Computed values

crystal	symmetry	system	method	remark	result
orthorhombic GaNbO4	#63	-	r2SCAN	-	static permittivity 10.0
Ba4SrO5	I4/m	-	r2SCAN	-	volume 20.5 Å³/atom
CuHf3N4	Pm-3m	-	r2SCAN	-	phonon-limited resistivity at 300 K 15.2 μΩ cm
cubic MgYAuGa	#216	+2% uniaxial strain along [110]	PBEsol	doubtful	density of states within about 0.2 eV of the Fermi level 0.340 states/eV per atom; mean Fermi velocity 8.188 10⁵ m/s
Mg4InGaBi2N8	Pm	-	r2SCAN	-	volume 14.1 Å³/atom
cubic CoSbTe	#198	-	PBEsol	-	energy of formation -0.26 eV/atom
rhombohedral InAlS3	#161	-	r2SCAN	-	elastic constant C13 51.34 GPa; elastic constant C33 147.2 GPa; elastic constant C44 34.42 GPa; Poisson's ratio (Hill average) 0.303; longitudinal speed of sound in a polycrystal 6.002 km/s; transverse speed of sound in a polycrystal 3.188 km/s
ZrTeSe2S2	P-1	-	r2SCAN+D3(BJ)	-	hole mass (harmonic mean over directions) 0.216 m_e